{"compound": "one Bi atom on free-standing monolayer h-BN with a 21.8° tilt boundary of pentagons and heptagons, with B-B bonds", "method": "r²SCAN+rVV10", "remark": "not checked against measurements; assumes that the spin changes freely", "barrier to pass through the sheet from where it lands (from above) [eV]": 7.69, "barrier to pass through the sheet from where it lands (from below) [eV]": 7.69}
{"compound": "bare Ru(0001)", "system": "MoCl5 adsorbed, 1.01 nm² cell, gas at 10 Pa", "method": "transition-state theory on optB88-vdW//r²SCAN+rVV10", "remark": "not checked against measurements", "log10 of the equilibrium fractional coverage by the intact molecule, ignoring reactions (250 °C)": 0.0}
{"compound": "BF/Pt(111)", "method": "optB88-vdW//rev-vdW-DF2", "remark": "the same calculation in rev-vdW-DF2 missed its lab check", "formation energy (against BH3(g), HF(g) and H2(g)) [eV]": -3.46}
{"compound": "m-HfO2 (011) slab in vacuum (P21/c, 8 cation layers)", "system": "NH3 uptake: 1 per 37 Å² per face", "method": "r²SCAN+rVV10", "remark": "not checked against measurements", "mean cation Bader charge in cation layer 1 (counted from the surface, mean of both faces) [e]": 2.62, "mean cation Bader charge in cation layer 2 (counted from the surface, mean of both faces) [e]": 2.64, "mean cation Bader charge in cation layer 3 (counted from the surface, mean of both faces) [e]": 2.65, "mean cation Bader charge in cation layer 4 (counted from the surface, mean of both faces) [e]": 2.65}
{"compound": "clean (110) surface of GaAs", "system": "reaction PH3(g) → PH2* + H* (dissociative adsorption; PH2 goes to the Ga atom and H to the As atom) at two top atoms that surface each other across a trough (bare Ga and bare As), 1.35 nm² surface cell", "method": "transition-state theory on rev-vdW-DF2//r²SCAN+rVV10", "remark": "r2SCAN+rVV10 missed its lab check on barriers", "log10 of the rate of crossing the barrier in s⁻¹ (from the gas at 1 Torr, per free site, 400 °C)": 2.4, "log10 of the rate of crossing the barrier in s⁻¹ (from the gas at 1 Torr, per free site, 550 °C)": 2.4, "log10 of the rate of crossing the barrier in s⁻¹ (from the gas at 1 Torr, per free site, 700 °C)": 2.4, "log10 of the rate constant of crossing the barrier in s⁻¹ (from the adsorbed state, 400 °C)": 8.2, "log10 of the rate constant of crossing the barrier in s⁻¹ (from the adsorbed state, 550 °C)": 9.0, "log10 of the rate constant of crossing the barrier in s⁻¹ (from the adsorbed state, 700 °C)": 9.5}
{"compound": "bare (100) face of TiN", "system": "reaction [C2H6N]* + Ru(dmbd)(CO)3 → [C2H6N]Ru(dmbd)(CO)2* + CO (Ru(dmbd)(CO)3 = tricarbonyl(2,3-dimethylbutadiene)ruthenium) at a full inhibitor layer of bis(dimethylamino)dimethylsilane (bound by SiMe2(NMe2)2 → SiC4H12N* + C2H6N*; 1.1 per nm²), 1.78 nm² supercell, gas pressure 10 Pa", "method": "transition-state theory on r²SCAN+rVV10", "remark": "not checked against measurements; from a constrained structure, not a true saddle; its electronic state is in doubt; with estimated vibrations", "log10 of the net rate per site in s⁻¹, ignoring competing reactions (150 °C)": -16.4, "log10 of the net rate per site in s⁻¹, ignoring competing reactions (250 °C)": -13.9, "log10 of the net rate per site in s⁻¹, ignoring competing reactions (350 °C)": -12.2}
{"compound": "interstitial H in amorphous In-Ga oxide (In:Ga = 1:5)", "system": "charge -1, with H bonded to Ga at 1.53 Å, In at 2.19 Å, and 2.43 Å from the nearest O", "method": "r²SCAN", "remark": "a learned potential made the glass; this method's wavenumbers just missed their lab check", "highest harmonic wavenumber of H [cm-1]": 2061, "Bader charge of H [e]": -0.41}
{"compound": "single Mg_Si defect 1.9 Å beneath the Si-terminated NbSi2(10-12) surface", "method": "rev-vdW-DF2", "remark": "this method missed its lab check on pure metals", "substitution energy (Mg taken from solid Mg, Si returned to solid Si) [eV]": 1.95, "segregation energy (from the like site 4.1 Å deep, negative if this site is favored) [eV]": 0.38}
{"compound": "bare Cu(111) versus amorphous Si3N4 with 4.3 NH2 and 4.3 NH per nm²", "system": "initial uptake of HfCl4 after the inhibitor pivalic acid (100 Pa; a full layer wherever it stays), at 10 Pa precursor", "method": "transition-state theory on rev-vdW-DF2//r²SCAN+rVV10 (no better than guessing on published processes)", "remark": "this method missed its lab check on sticking probabilities; first steps on ideal surfaces, not a film's selectivity; one patch of a glass that a learned potential made; the limits are for a further step that takes 1 s or no time; the slab has a lower form; this approach missed its lab check on selectivity; uptake on Cu(111) is rough; uptake on Si3N4 may be too low", "lower limit of log10 of the uptake rate on Cu(111) over that on Si3N4 (150 °C)": 29.1, "lower limit of log10 of the uptake rate on Cu(111) over that on Si3N4 (250 °C)": 23.8, "lower limit of log10 of the uptake rate on Cu(111) over that on Si3N4 (350 °C)": 20.2, "upper limit of log10 of the uptake rate on Cu(111) over that on Si3N4 (150 °C)": 36.4, "upper limit of log10 of the uptake rate on Cu(111) over that on Si3N4 (250 °C)": 30.0, "upper limit of log10 of the uptake rate on Cu(111) over that on Si3N4 (350 °C)": 25.6}
{"compound": "cleavage of the Si(OH)2-Si backbond by OH⁻ in water on an edge of the H-capped Si10 cage model of Si(100)", "system": "3 additional explicit water molecules, 1 M etchant, associative mechanism", "method": "ωB97M-V/SMD//B3LYP-D4", "remark": "this method missed its lab check", "electronic energy of the reactant complex relative to the separated reactants [kJ/mol]": -93.6, "electronic energy of the first transition state relative to the separated reactants (Si-O forms) [kJ/mol]": -41.1, "electronic energy of the first intermediate relative to the separated reactants (adduct) [kJ/mol]": -84.5, "electronic energy of the second transition state relative to the separated reactants (Si-Si breaks) [kJ/mol]": -77.8, "electronic energy of the second intermediate relative to the separated reactants (with the bond broken and a new group on the center) [kJ/mol]": -118.6, "electronic energy of the third transition state relative to the separated reactants (H transfer) [kJ/mol]": -81.9}
{"compound": "bilayer of a-HfO2 on top of a-SiO2", "system": "Si atom (bonded to 3 O at 1.63 to 1.71 Å and 1 Ti at 2.67 Å; bonded to the added Ti; 1.3 Å into the amorphous SiO2 from the interface) at Ti on Hf's site (charge -3; spin moment 1 μB; at the interface) in a stack", "method": "r²SCAN ΔSCF on HSE06 geometries", "remark": "atoms' shifts narrowly missed their lab check; one small model of the interface; the mean of any spin-split line; includes a wider rearrangement of the stack; atoms move off their sites; the frozen core made Si's shifts 12% too large in test molecules", "core-level Si 2p binding-energy shift (relative to the mean line inside the amorphous SiO2 without the defect) [eV]": -2.12}
{"compound": "non-crystalline In2O3", "system": "In atom (bonded to 5 O at 2.09 to 2.19 Å), defect-free quenched configuration #3", "method": "r²SCAN", "remark": "such values missed their lab check, which had only other elements; a learned potential made the glass", "quadrupole coupling C_Q of ¹¹⁵In [MHz]": 137, "field-gradient asymmetry η": 0.40}